DFT results

Crystal, Symmetry, Theory, Result
BaEu(OH)2Cl2, "P3m1, No. 156", DFT (r2SCAN), abs(CQ) for Eu 319 MHz; highest Eu NQR frequency 95.8 MHz
Zr3Cu2In3, P-62m, DFT (r2SCAN), abs(CQ) for Cu 13.9 MHz; highest Cu NQR frequency 6.96 MHz; In-site Vzz -9.16 ×10²¹ V/m²; asymmetry parameter η of the In EFG tensor 0.03; abs(CQ) for In 171 MHz; highest In NQR frequency 28.5 MHz
RbKIn2Cl8, I-4, r2SCAN+rVV10, abs(CQ) for K 0.091 MHz; highest K NQR frequency 0.046 MHz
C6H5Ag2ClO5S, P21/c, r2SCAN+rVV10, abs(CQ) for Cl 66.8 MHz; highest Cl NQR frequency 33.5 MHz
Nb-1212 (Sr2GdCu2NbO8), "I4/mcm, No. 140", r2SCAN+U, abs(CQ) for Gd 183 MHz; highest Gd NQR frequency 91.5 MHz; Cu-site Vzz -12.0 ×10²¹ V/m²; asymmetry parameter η of the Cu EFG tensor 0.00; abs(CQ) for Cu 63.7 MHz; highest Cu NQR frequency 31.8 MHz
Pd2Au3In, Fddd, DFT (r2SCAN), abs(CQ) for In 79.7 MHz; highest In NQR frequency 13.2 MHz
Zr-Ti-Ni compound ZrTi2Ni, "Cmcm, No. 63", DFT (r2SCAN), abs(CQ) for Ti 20.8 MHz; highest Ti NQR frequency 4.31 MHz; Ni-site Vzz 3.32 ×10²¹ V/m²; asymmetry parameter η of the Ni EFG tensor 0.11; abs(CQ) for Ni 13.0 MHz; highest Ni NQR frequency 6.52 MHz
cesium indium tin fluoride CsInSn2F8, "P-1, No. 2", DFT (r2SCAN), abs(CQ) for In 115 MHz; highest In NQR frequency 18.6 MHz; Sn-site Vzz -23.9 ×10²¹ V/m²; asymmetry parameter η of the Sn EFG tensor 0.21
cobalt rhenium oxide CoReO4, "Cmmm, No. 65", r2SCAN+U, abs(CQ) for Re 1475 MHz; highest Re NQR frequency 413 MHz
AgHgSeCl, "Pbam, No. 55", r2SCAN+rVV10, abs(CQ) for Cl 9.92 MHz; highest Cl NQR frequency 4.99 MHz
strontium calcium copper arsenide SrCaCuAs2, "Cmc21, No. 36", DFT (r2SCAN), abs(CQ) for Ca 1.18 MHz; highest Ca NQR frequency 0.251 MHz; Cu-site Vzz -1.61 ×10²¹ V/m²; asymmetry parameter η of the Cu EFG tensor 0.33; abs(CQ) for Cu 8.59 MHz; highest Cu NQR frequency 4.37 MHz
barium calcium iron oxide BaCaFe4O7, "Cc, No. 9", r2SCAN+U, abs(CQ) for Ca 1.61 MHz; highest Ca NQR frequency 0.337 MHz
strontium magnesium molybdate double perovskite, "P21/c, No. 14", DFT (r2SCAN), abs(CQ) for Mg 0.447 MHz; highest Mg NQR frequency 0.127 MHz; Mo-site Vzz 0.63 ×10²¹ V/m²; asymmetry parameter η of the Mo EFG tensor 0.37; abs(CQ) for Mo 0.333 MHz; highest Mo NQR frequency 0.097 MHz
PdGeRuO6, "P42nm, No. 102", DFT (r2SCAN), abs(CQ) for Ru 168 MHz; highest Ru NQR frequency 50.2 MHz
C16H18Br2N2NiO2S4, "P-1, No. 2", r2SCAN+rVV10, abs(CQ) for Ni 2.27 MHz; highest Ni NQR frequency 1.18 MHz; O-site Vzz 15.4 ×10²¹ V/m²; asymmetry parameter η of the O EFG tensor 0.37; abs(CQ) for O 9.54 MHz; highest O NQR frequency 2.79 MHz
ordered Ba0.5Sr0.5PbO3, "Pmc21, No. 26", DFT (r2SCAN), abs(CQ) for Sr 35.5 MHz; highest Sr NQR frequency 5.91 MHz; Pb-site Vzz 2.45 ×10²¹ V/m²; asymmetry parameter η of the Pb EFG tensor 0.45
rubidium hafnium chloride RbHf2Cl9, "P2/c, No. 13", r2SCAN+rVV10, abs(CQ) for Hf 328 MHz; highest Hf NQR frequency 66.7 MHz
strontium bismuth selenide SrBi2Se4, "Cmcm, No. 63", r2SCAN+rVV10, abs(CQ) for Bi 129 MHz; highest Bi NQR frequency 21.6 MHz
potassium zirconium selenide K2ZrSe3, "Cmcm, No. 63", r2SCAN+rVV10, abs(CQ) for Zr 13.0 MHz; highest Zr NQR frequency 3.51 MHz
Ca-Mg-In compound CaMg4In2, "P42/mnm, No. 136", DFT (r2SCAN), abs(CQ) for Mg 4.88 MHz; highest Mg NQR frequency 1.46 MHz; In-site Vzz -7.07 ×10²¹ V/m²; asymmetry parameter η of the In EFG tensor 0.91; abs(CQ) for In 132 MHz; highest In NQR frequency 20.4 MHz
ScNiRhPd, Pmmm, DFT (r2SCAN), abs(CQ) for Ni 8.34 MHz; highest Ni NQR frequency 4.21 MHz; Rh-site Vzz -6.69 ×10²¹ V/m²; asymmetry parameter η of the Rh EFG tensor 0.12; Pd-site Vzz -7.49 ×10²¹ V/m²; asymmetry parameter η of the Pd EFG tensor 0.47
mercury chromium tantalum selenide Hg2CrTa2Se6, "C2/m, No. 12", r2SCAN+rVV10, abs(CQ) for Ta 975 MHz; highest Ta NQR frequency 209 MHz
ThCr2Si2-type SrCo2Si2, "I4/mmm, No. 139", DFT (r2SCAN), abs(CQ) for Co 34.2 MHz; highest Co NQR frequency 7.34 MHz; Si-site Vzz 3.27 ×10²¹ V/m²; asymmetry parameter η of the Si EFG tensor 0.00
Cs2PdCl2F2, "Cmmm, No. 65", r2SCAN+rVV10, abs(CQ) for Cl 34.2 MHz; highest Cl NQR frequency 17.1 MHz; F-site Vzz 15.2 ×10²¹ V/m²; asymmetry parameter η of the F EFG tensor 0.12
LaCoAl4Si2, P4/mmm, DFT (r2SCAN), abs(CQ) for Co 14.2 MHz; highest Co NQR frequency 3.05 MHz; Al-site Vzz 3.05 ×10²¹ V/m²; asymmetry parameter η of the Al EFG tensor 0.89; abs(CQ) for Al 10.8 MHz; highest Al NQR frequency 2.91 MHz
Ca-La-Rh compound Ca2La2Rh3, "R-3m, No. 166", DFT (r2SCAN), abs(CQ) for La 22.9 MHz; highest La NQR frequency 4.91 MHz
CsScCl2F2, "P4/mmm, No. 123", r2SCAN+rVV10, abs(CQ) for Sc 15.0 MHz; highest Sc NQR frequency 3.22 MHz; Cl-site Vzz 5.24 ×10²¹ V/m²; asymmetry parameter η of the Cl EFG tensor 0.00; abs(CQ) for Cl 10.4 MHz; highest Cl NQR frequency 5.18 MHz
K6GeBr8, "R-3, No. 148", r2SCAN+rVV10, abs(CQ) for Ge 0.956 MHz; highest Ge NQR frequency 0.159 MHz
Li2GeSeS2, Cmc21, DFT (r2SCAN), abs(CQ) for Ge 42.7 MHz; highest Ge NQR frequency 6.75 MHz; Se-site Vzz -37.3 ×10²¹ V/m²; asymmetry parameter η of the Se EFG tensor 0.62; S-site Vzz 17.0 ×10²¹ V/m²; asymmetry parameter η of the S EFG tensor 0.03
BaSrAmHfO6, "P-1, No. 2", DFT (r2SCAN), abs(CQ) for Sr 51.8 MHz; highest Sr NQR frequency 8.55 MHz
cesium sodium aluminum antimonide CsNa2AlSb2, "Ibam, No. 72", r2SCAN+rVV10, abs(CQ) for Na 3.74 MHz; highest Na NQR frequency 1.93 MHz; Al-site Vzz -0.47 ×10²¹ V/m²; asymmetry parameter η of the Al EFG tensor 0.96; abs(CQ) for Al 1.66 MHz; highest Al NQR frequency 0.442 MHz
MnPtSbO6, "C2/c, No. 15", r2SCAN+U, abs(CQ) for Sb 101 MHz; highest Sb NQR frequency 29.0 MHz